Calculated properties

crystal  symmetry  method  result
C8H6O4  P-1  r2SCAN+rVV10  electron DOS effective mass 7.5 m_0; conduction-band effective DOS at room temperature 5.2e+20 cm^-3; energy distance from the lowest conduction band to the next 0.17 eV; hole effective mass mh* 7.3 m_0; mh* (DOS) 8.8 m_0; hole effective density of states (Nv) at room temperature 6.5e+20 cm^-3
monoclinic C₆H₁₀BaNiO₁₁  Cc, #9  r2SCAN+U+rVV10  electron DOS effective mass 8.4 m_0; conduction-band effective DOS at room temperature 6.2e+20 cm^-3; ΔE to next CB (same spin) 0.00 eV; ΔE from CBM to opposite-spin CBM 0.04 eV; mh* (DOS) 16 m_0; hole effective density of states (Nv) at room temperature 1.7e+21 cm^-3
MgSe2  R-3m  r2SCAN meta-GGA  electron DOS effective mass 0.14 m_0; conduction-band effective DOS at room temperature 1.4e+18 cm^-3; energy distance from the lowest conduction band to the next 2.74 eV; hole effective mass mh* 0.58 m_0; mh* (DOS) 3.2 m_0; hole effective density of states (Nv) at room temperature 1.4e+20 cm^-3
ZnIn2Te2Se2  C2  r2SCAN+rVV10  electron DOS effective mass 0.15 m_0; conduction-band effective DOS at room temperature 1.5e+18 cm^-3; energy distance from the lowest conduction band to the next 0.88 eV; hole effective mass mh* 0.34 m_0; mh* (DOS) 0.79 m_0; hole effective density of states (Nv) at room temperature 1.8e+19 cm^-3
rhombohedral SrPuN₂  R-3m, #166  r2SCAN meta-GGA  electron DOS effective mass 0.95 m_0; conduction-band effective DOS at room temperature 2.3e+19 cm^-3; ΔE to next CB (same spin) 0.23 eV; ΔE from CBM to opposite-spin CBM 0.44 eV; hole effective mass mh* 1.1 m_0; mh* (DOS) 1.9 m_0
C7H5BrO2  P21/c  r2SCAN+rVV10  electron DOS effective mass 9.3 m_0; conduction-band effective DOS at room temperature 7.1e+20 cm^-3; energy distance from the lowest conduction band to the next 0.00 eV; hole effective mass mh* 7.2 m_0; mh* (DOS) 8.5 m_0; hole effective density of states (Nv) at room temperature 6.3e+20 cm^-3
tetragonal K₃Mn₂Br₅Cl₂  I4/mmm, #139  r2SCAN+U+rVV10  electron DOS effective mass 0.54 m_0; conduction-band effective DOS at room temperature 9.9e+18 cm^-3; ΔE to next CB (same spin) 0.08 eV; hole effective mass mh* 5.5 m_0; mh* (DOS) 7.1 m_0; hole effective density of states (Nv) at room temperature 4.8e+20 cm^-3
trigonal KLiIrCl₆  P-31c, #163  r2SCAN+rVV10  electron DOS effective mass 8.2 m_0; conduction-band effective DOS at room temperature 5.9e+20 cm^-3; ΔE to next CB (same spin) 0.00 eV; ΔE from CBM to opposite-spin CBM 2.37 eV; hole effective mass mh* 7.0 m_0; mh* (DOS) 4.9 m_0
monoclinic Na₃AcBi₂Se₆  C2/m, #12  r2SCAN+rVV10  electron DOS effective mass 1.2 m_0; conduction-band effective DOS at room temperature 3.5e+19 cm^-3; energy distance from the lowest conduction band to the next 0.46 eV; hole effective mass mh* 0.90 m_0; mh* (DOS) 2.9 m_0; hole effective density of states (Nv) at room temperature 1.3e+20 cm^-3
Na3Gd(BO3)2  P21/c  r2SCAN meta-GGA  electron DOS effective mass 0.65 m_0; conduction-band effective DOS at room temperature 1.3e+19 cm^-3; ΔE to next CB (same spin) 0.12 eV; ΔE from CBM to opposite-spin CBM 0.00 eV; hole effective mass mh* 3.8 m_0; mh* (DOS) 3.3 m_0
beta-lithium alanate  -  r2SCAN+rVV10  electron DOS effective mass 1.0 m_0; conduction-band effective DOS at room temperature 2.7e+19 cm^-3; energy distance from the lowest conduction band to the next 0.48 eV; hole effective mass mh* 2.7 m_0; mh* (DOS) 5.3 m_0; hole effective density of states (Nv) at room temperature 3.1e+20 cm^-3
Ba2PrSbO6  R-3  r2SCAN meta-GGA  electron DOS effective mass 1.2 m_0; conduction-band effective DOS at room temperature 3.1e+19 cm^-3; energy distance from the lowest conduction band to the next 0.60 eV; hole effective mass mh* 3.9 m_0; mh* (DOS) 11 m_0; hole effective density of states (Nv) at room temperature 9.2e+20 cm^-3
monoclinic SnWF₅  C2/c, #15  r2SCAN+U  electron DOS effective mass 1.1 m_0; conduction-band effective DOS at room temperature 3e+19 cm^-3; ΔE to next CB (same spin) 0.00 eV; hole effective mass mh* 6.9 m_0; mh* (DOS) 5.7 m_0; hole effective density of states (Nv) at room temperature 3.5e+20 cm^-3
monoclinic Pb₄HgBr₈  C2/m, #12  r2SCAN+rVV10  electron DOS effective mass 1.0 m_0; conduction-band effective DOS at room temperature 2.6e+19 cm^-3; energy distance from the lowest conduction band to the next 0.34 eV; hole effective mass mh* 4.3 m_0; mh* (DOS) 7.0 m_0; hole effective density of states (Nv) at room temperature 4.7e+20 cm^-3
C5H5O4Cl  P-1  r2SCAN+rVV10  electron DOS effective mass 17 m_0; conduction-band effective DOS at room temperature 1.7e+21 cm^-3; energy distance from the lowest conduction band to the next 0.07 eV; hole effective mass mh* 7.2 m_0; mh* (DOS) 8.1 m_0; hole effective density of states (Nv) at room temperature 5.8e+20 cm^-3
triclinic TlRu(HF₂)F₄  P1, #1  r2SCAN meta-GGA  electron DOS effective mass 29 m_0; conduction-band effective DOS at room temperature 3.8e+21 cm^-3; ΔE to next CB (same spin) 0.27 eV; hole effective mass mh* 24 m_0; mh* (DOS) 15 m_0; hole effective density of states (Nv) at room temperature 1.5e+21 cm^-3